First-principles data

With r2SCAN+U shifted to the HSE06 gap, we obtain for NaCaVF$_6$ in #102 an onset of direct absorption at 1 per μm of 7.21 eV, a calculated onset above band gap of 3.51 eV, an onset of direct absorption at 10 per μm of 7.51 eV, a direct absorption at 589 nm of 0.00 per μm and an efficiency of an ideal solar cell 0.5 μm thick by direct absorption of 0.1 %. Calculations on ScCrBr6 in P-31c with r2SCAN+U+rVV10 shifted to the HSE06 gap yield an onset of direct absorption at 1 per μm of 3.30 eV, a calculated onset above band gap of 0.09 eV, an onset of direct absorption at 10 per μm of 3.33 eV, a direct absorption at 589 nm of 0.00 per μm and an efficiency of an ideal solar cell 0.5 μm thick by direct absorption of 2.2 %.